Computed values

- Cu (Fm-3m, cubic), cleavage fracture on a (100) plane decorated with As_Cu substitutional defects, As areal density 3.92 nm⁻², i.e. 1 per 4 in-plane primitive cells, uncharged cell, interlayer spacing 1.79 Å at the cut: RPBE on rescaled r2SCAN geometries (remark: not checked against measurements) change in the rigid work of separation per As atom (from the pure crystal's) -0.89 eV, peak traction (in rigid separation, estimated at r2SCAN's peak opening) 14.8 GPa, relative change in the peak traction (from the pure crystal's, estimated at r2SCAN's peak opening) -18.7 %
- monoclinic HfO2 (P21/c, monoclinic), Sn–Lu defect pair (SnHf–LuHf), charge +1, spin 1, about C1 symmetry, nucleus: O with 1 Sn at 2.01 Å, 1 Hf at 2.10 Å, 1 O at 2.26 Å and 1 Lu at 2.38 Å, 2.98 Å from the atom with the most spin: HSE06 hybrid DFT principal ¹⁷O hyperfine value (smallest in size) 7.20 MHz, principal ¹⁷O hyperfine value (middle in size) 9.02 MHz, principal ¹⁷O hyperfine value (largest in size) -76.0 MHz, core-polarization part of the isotropic ¹⁷O hyperfine coupling 24.8 MHz
- wurtzite Zn0.67Mg0.33O with Si on 2.08% of the cation sites and compensating vacancies on 2.08% of the cation sites, stress-free, one quasi-random Zn30Mg16SiO48 cell, single domain: r2SCAN+rVV10 (remark: not checked against measurements) piezoelectric constant e33 1.48 C/m², piezoelectric constant e31 -0.66 C/m², piezoelectric constant e15 -0.48 C/m², piezoelectric constant e31,f of a clamped film -1.47 C/m²
- H-terminated Ge(100)-(2×1) (one H per dimer atom), surface Ge atom (bonded to H and 2 Ge, and to C of the adsorbate; 0.1 Å above the adsorbate-free surface's top heavy atom) beside reacted GaMe3 (split into C2H6Ga (on Ge) and CH3 (on Ge)), adsorbed at a surface density of 0.78 × 10¹⁴ per cm²: PBEsol ΔSCF on r2SCAN+rVV10 geometries (remark: its lab check passed, but had no case like this; a 3p hole stands in for the 3d one; other products may be lower) core-level Ge 3d5/2 binding energy (from the vacuum level of the adsorbate-free surface, calibrated to one measured line) 34.07 eV, core-level Ge 3d5/2 binding-energy shift (relative to the substrate's own line) 0.36 eV
- (10-10) surface of LaCl3, reaction La(PEt3)* + 3 Cl* → La vacancy + LaCl3(PEt3)(g) at a top La atom (originally bonded to 8 Cl), A = 1.96 nm² per surface cell: RPBE//r2SCAN+rVV10 (remark: not checked against measurements) desorption energy of the etch product 1.54 eV
- Bi3SbTe6 (R-3m), Br on Te's site, an ordered alloy, on the 3a site with 6 Bi neighbours at a mean 3.26 Å: HSE06 + a hydrogenic model with r2SCAN's band mass (remark: spin-orbit coupling matters here, and is left out; this method missed its lab check) transition level above valence band (+1/0) 0.72 eV, transition level below conduction band (+1/0) 0.00 eV
- Cd-doped wurtzite ZnO with Cd on 8.33% of cation sites, (0001) film, biaxial strain ε = -1%, one quasi-random cation arrangement in a Zn44Cd4O48 cell: r2SCAN meta-GGA (remark: not checked against measurements) electromechanical coupling kt² 6.6 %
- N on O's site near the interface of SiO2 on the polar faces of Al0.25Ga0.75N, 5.5 Å into the amorphous SiO2 from interface 2, the N face, (000-1), of Al0.25Ga0.75N against SiO2, at a site bonded to 2 Si: HSE06 hybrid DFT (remark: one site in one model; not converged with the cell's size; this method missed its lab check) vertical level above valence band of Al0.25Ga0.75N (charge +2 to +1) 3.03 eV, relaxation energy after the vertical transition (charge +2 to +1) 1.70 eV, vertical level above valence band of Al0.25Ga0.75N (charge +1 to +2) 0.04 eV, relaxation energy after the vertical transition (charge +1 to +2) 1.28 eV, mass-weighted displacement ΔQ between the charge states (+2/+1) 5.4 amu^½ Å
- tetragonal SrTiO3 (I4/mcm), Mg on Ti's site next to interstitial H, charge 0, spin 1/2, about C1 symmetry, nucleus: O with 2 Ti at 1.95 to 1.98 Å and 3 Sr at 2.61 to 2.77 Å, 2.68 Å from the atom with the most spin: PBEsol on HSE06 geometries (remark: this charge is never the stable one; some of the distortion may be the host's own) isotropic ¹⁷O hyperfine coupling a -4.68 MHz, axial ¹⁷O hyperfine coupling b (A∥ = a + 2b) -11.3 MHz, quadrupole coupling eQVzz/h of ¹⁷O -1.04 MHz, net spin on the atom (in its Voronoi cell) 0.072 electrons
- Ru thermal ALD on the Ru(10-15) surface with sequential Ru(Me-amd)2(CO)2, O2 and H2 pulses, doses: 10 Pa for 2 s then 100 Pa for 10 s then 100 Pa for 10 s, with 5 s purges, Me-amd: N,N'-dimethylacetamidinate: a mean-field microkinetic model on rev-vdW-DF2 (worse than guessing on published processes) (remark: this model missed its lab check; every site acts as a step edge in the model; the precursor already loosens a ligand as it lands; the model has no sink for the precursor's carbon, so any that stays limits growth; rests on which adsorbates are assumed to crowd each other; the precursor may go on decomposing, so the real window may end far lower; the film may be impure; by-products leave only because the model's crowding weakens their binding) lowest temperature of the ALD window (scanned from 50 to 400 °C) 75 °C
- reaction Mo(CH2CHCH2)Cp(CO)2* + O* → Mo(CH2CHCH2)(CO)2* + cyclo[CH(O)CHCHCHCH]* on Mo(321): harmonic transition-state theory on r2SCAN+rVV10//rev-vdW-DF2 (remark: the same calculation in rev-vdW-DF2 missed its lab check on barriers; an adsorbate's ring lies on the surface, and has nearly left its metal; the barrier may be far too high, as the path may not begin at the reactant's lowest pose; only an estimate, as no saddle converged) log10 of the forward rate constant in s⁻¹ (200 °C, per site at unit coverages) -15.3, log10 of the forward rate constant in s⁻¹ (300 °C, per site at unit coverages) -10.4, log10 of the forward rate constant in s⁻¹ (400 °C, per site at unit coverages) -6.9
- ferroelectric o-phase (Pca21) ZrO2 (001) layer between two grounded B-terminated TiB2 (0001) contacts, 8 cation layers, mismatch taken up by straining the AlB2-type TiB2, abrupt interfaces, no domain walls, P = 0 taken at cubic fluorite: r2SCAN+rVV10 (remark: this method missed its lab check; includes any change in the interface's bonding) change in the electron barrier on polarization switching (pointing away from the electrode minus toward it) -0.67 eV, effective screening length -0.046 Å
- bare Ta(110) substrate, ordered monolayer of the phosphonic acid C10H6F17O3P (R-PO(OH)2 → RPO3* + H2, R = 1H,1H,2H,2H-perfluorodecyl): rev-vdW-DF2 (remark: this kind of calculation missed its lab check) packing density with the lowest energy per molecule (out of 2.61, 3.26 and 3.72) 3.26 molecules/nm²
- tantalum interstitial in amorphous In2O3, total cell charge +5, mean over cells of the lowest-energy site: r2SCAN meta-GGA (remark: this method missed its lab check; a learned potential made the glass) distance from Ta to its nearest atom 1.86 Å
- GaInO4Zn (P2/m, monoclinic), Zn–Li defect pair (ZnGa–LiZn), Ga and Zn ordered in rows, charge +1, spin 3/2, about C1 symmetry, nucleus: Zn with 4 O at 1.94 to 1.98 Å, 6.26 Å from the atom with the most spin: PBEsol on HSE06 geometries (remark: the isotropic part lacks core polarization) isotropic ⁶⁷Zn hyperfine coupling a -5.62 MHz, axial ⁶⁷Zn hyperfine coupling b (A∥ = a + 2b) 1.81 MHz
- bare θ-TaN(0001), ending in Ta, etch step CF4(g) → CF3 (on 3 Ta) + F (on 3 Ta) (CF4 breaking its C-F bond), 0.89 nm² cell: transition-state theory on r2SCAN+rVV10 (remark: not checked against measurements; a structure isn't fully relaxed; its electronic state is in doubt; the surface is metastable, as it has a lower form) log10 of the rate of crossing the barrier in s⁻¹ (from the gas at 1 Torr, per free site, 25 °C) -9.3, log10 of the rate of crossing the barrier in s⁻¹ (from the gas at 1 Torr, per free site, 250 °C) -3.9, log10 of the rate of crossing the barrier in s⁻¹ (from the gas at 1 Torr, per free site, 600 °C) -0.8, log10 of the rate constant of crossing the barrier in s⁻¹ (from the adsorbed state, 25 °C) -2.3, log10 of the rate constant of crossing the barrier in s⁻¹ (from the adsorbed state, 250 °C) 4.1
- interstitial Ge atom close to the interface of HfO2/SiO2 with Si0.75Ge0.25(001) pseudomorphically strained to Si, 7.0 Å into the Si0.75Ge0.25 from interface 4, the lower (001) face of Si0.75Ge0.25 against SiO2, bonded to 2 Ge + 4 Si at charge +2, bonded to 3 Si at charge -2: HSE06 hybrid DFT (remark: one site in one model; this method missed its lab check) transition level above valence band of Si0.75Ge0.25 (+2/0) 0.32 eV, transition level below conduction band of Si0.75Ge0.25 (+2/0) 0.59 eV, transition level above valence band of amorphous HfO2 (+2/0) 3.80 eV, transition level below conduction band of amorphous HfO2 (+2/0) 1.75 eV, transition level above valence band of amorphous SiO2 (+2/0) 4.37 eV, transition level below conduction band of amorphous SiO2 (+2/0) 3.10 eV
- quartz (O2Si) (P3221, trigonal), B interstitial (B(i)), μ_tot(q = +1) = 0 μB, μ_tot(q = 0) = 1 μB, q = +1 in a metastable atomic configuration: HSE06 hybrid DFT (remark: one charge is never the lowest (negative U); such energies were too low in their lab check) vertical emission energy if radiative (electron capture at charge +1) 1.45 eV, vertical photoionization energy (electron release from charge 0) 4.69 eV, vertical emission energy if radiative (hole capture at charge 0) 3.13 eV, vertical photoionization energy (hole release from charge +1) 6.37 eV
- α-Al2O3 (R-3c, rhombohedral), Ca–C defect pair (CaAl–CAl), charge +1, spin 1/2, about C1 symmetry, nucleus: Al with 6 O at 1.80 to 2.00 Å, 1.8 Å from the atom with the most spin: DD-PBE0 on HSE06 geometries (remark: a lower, rearranged state exists) quadrupole coupling eQVzz/h of ²⁷Al -5.77 MHz, net spin on the atom (in its Voronoi cell) -0.003 electrons
- an extra Pd atom in amorphous Pd80Si20, relaxed from the largest voids, mean over sites: r2SCAN meta-GGA (remark: a learned potential made the glass) Bader charge of Pd (at rest) -0.30 e, Bader volume of Pd (at rest) 15.7 Å³, magnetic moment of Pd (at rest) 0 μB, distance from Pd to its nearest atom (at rest) 2.36 Å
- surface reaction cyclo[CH2CH2CH2CH2CHCH](ads) → cyclo[CH2CH2CH2CHCHCH](ads) + H(ads) on Pt(111): optB88-vdW//rev-vdW-DF2 (remark: the same calculation in rev-vdW-DF2 missed its lab check) activation barrier from the adsorbed reactant 0.68 eV, energy of the transition state relative to the gas-phase reactant -0.84 eV
- 7-cation-layer free-standing (0001) slab of hexagonal wurtzite ZnO (P63mc), 2×2 cell, 2 pairs of OH⁻ (+ face) and H⁺ (− face), 1 Zn → Be per 36 Å² cell, dopants in the outermost cation plane at the − face: LDA on r2SCAN+rVV10 geometries (remark: the same calculation in r2SCAN+rVV10 missed its lab check) segregation energy from the film's middle (negative if favorable) -0.299 eV per Be
- amorphous In-Ga oxide (In:Ga = 3:1), In atom (bonded to 6 O; 2.94 Å from the defect) at an O vacancy (charge +2; the missing O was bonded to 2 In and 1 Ga; nearest metals Ga at 2.3 Å, In at 2.5 Å, In at 2.5 Å, Ga at 2.6 Å and In at 2.9 Å): LAK on r2SCAN geometries (remark: such values missed their lab check, which had only other elements; a learned potential made the glass) quadrupole coupling C_Q of ¹¹⁵In 232 MHz
- T-phase (P4mm) PbZr0.5Ti0.5O3 (001) layer between two grounded Pd (001) contacts, 17 cation planes, PbO-terminated, ordered alloy, fcc Pd strained to the film, single domain: TASK on r2SCAN+rVV10 geometries (remark: the same calculation in HSE06 missed its lab check; an interface reacted) electron barrier (interface that the polarization points away from) 2.09 eV, electron barrier (interface that the polarization points toward) 2.34 eV, hole barrier (interface that the polarization points away from) 1.31 eV, hole barrier (interface that the polarization points toward) 1.06 eV
- B4 OZn, vacancy–Mg defect pair (VO–MgZn), M_tot = 1 μ_B at q = +1, M_tot = 0 μ_B at q = 0: HISS (remark: one charge is never the lowest (negative U); the pair isn't bound at some charges; such values missed their lab check) vertical emission energy if radiative (electron capture at charge +1) 0.10 eV, vertical photoionization energy (electron release from charge 0) 2.60 eV, vertical emission energy if radiative (hole capture at charge 0) 0.86 eV, vertical photoionization energy (hole release from charge +1) 3.36 eV
- P21/c-phase ZrO2 with an uncompensated oxygen-vacancy concentration of 1.56% of oxygen sites, Zr32O63 cell, energetically most favorable orientation of this phase when held to the polar phase's (001) plane at 0% equibiaxial strain: HSE06 on r2SCAN+rVV10 geometries (remark: not checked against measurements) highest filled level relative to the polar Pca21 film's (aligned at the anions) -0.06 eV, lowest empty level relative to the polar Pca21 film's (aligned at the anions) -0.20 eV
- clean TiN(100) surface after addition of 16.8 O/nm², recoil ejection of O from the surface, PKA: O with 2 O–Ti bonds to the surface, depth from topmost atom: 3.24 Å, direction: outward normal, cell: 0.71 nm², temperature: 0 K: r2SCAN+rVV10 on r2SCAN geometries (remark: not checked against measurements) frozen-atom removal energy (to take neutral O far away with every atom frozen) 8.74 eV
- aqueous-phase acidic hydrolysis of the silicon–nitrogen bond by H3O⁺ in silicon nitride modeled as the Si(OH)3-NHSi(NH2)3 cluster, 3 extra explicit H2O, [etchant] = 1 M, associative pathway: r2SCAN-D4/SMD//B3LYP-D4 (remark: this method missed its lab check; the change with temperature is unreliable; ωB97M-V's Si-N barriers are far below those from measured etch rates) log10 of the Eyring rate per bond in s⁻¹ (80 °C, 1 mol/L of etchant) 4.6, log10 of the Eyring rate per bond in s⁻¹ (160 °C, 1 mol/L of etchant) 6.0
- W–O bond cleavage in WO2(OH)-OWO2OH (a cluster model of WO3) by HF2⁻ in aqueous solution, 4 additional explicit waters, etchant concentration 1 mol/L, via initial coordination of the entering group to the metal: ωB97M-V/C-PCM//B3LYP-D4 (remark: this method missed its lab check; the metal has fewer neighbors than in many solids, so may react far more easily than its film; the metal may hold too few waters; ωB97M-V's barriers on metals are below measured ones; forms with a further bridge, which can be much lower, were left out) Gibbs energy barrier at 25 °C (largest rise from the reactants or any minimum reached first) 71.4 kJ/mol, log10 of the Eyring rate per bond in s⁻¹ (25 °C, 1 mol/L of etchant) 0.3
- a bilayer of PtSSe (S-Pt-Se from the bottom) on SnS2 in AbC BaC stacking, sites lettered from the bottom, anions in capitals, strained to a common lattice: HSE06 on r2SCAN+rVV10 geometries (remark: not checked against measurements) theoretical band gap 1.7 eV
- missing O atom near the interface of a HfO2 film on GaN(0001), 1.9 Å from the N-face GaN (000-1) interface (interface 2) into the amorphous HfO2, bonded to 2 Hf: TASK (remark: one site in one model; the same calculation in HSE06 missed its lab check) effective correlation energy U (charge 0) -0.26 eV, effective correlation energy U (charge -1) 0.47 eV
- monoclinic O2Zr (P21/c, monoclinic), Ta–Ca defect pair (TaZr–CaZr), q = -1: r2SCAN meta-GGA Bader charge of O (one atom 3.0 Å from the defect's centre, the higher in value of 2 sorts there) -1.28 e, Bader charge of O (one atom 3.1 Å from the defect's centre) -1.29 e, Bader charge of O (one atom 3.2 Å from the defect's centre) -1.33 e, Bader charge of O (one atom 3.6 Å from the defect's centre) -1.33 e, Bader charge of O (one atom 3.9 Å from the defect's centre) -1.35 e, Bader charge of O (one atom 4.1 Å from the defect's centre) -1.35 e